Simulation summary

r²SCAN run on zinc-blende CdTe in F-43m, Cd on Te's site, charge 0 (remark: such values missed their lab check, which had only other elements) finished: initial-state Cd 3d core-level shift ΔEB with respect to the perfect crystal for the atom at 1.0 Å from the defect centre = 0.10 eV, initial-state Cd 3d core-level shift ΔEB with respect to the perfect crystal for the atom at 1.9 Å from the defect centre = 0.29 eV, initial-state Cd 3d core-level shift ΔEB with respect to the perfect crystal for the atom at 3.0 Å from the defect centre = 0.07 eV, initial-state Te 3d core-level shift ΔEB with respect to the perfect crystal for the atom at 3.2 Å from the defect centre = -0.15 eV, ΔEB(Te 3d) relative to the perfect crystal (initial state, mean of 2 atoms 3.4 Å from the defect centre) = -0.06 eV, ΔEB(Cd 3d) relative to the perfect crystal (initial state, mean of 2 atoms 4.1 Å from the defect centre) = 0.17 eV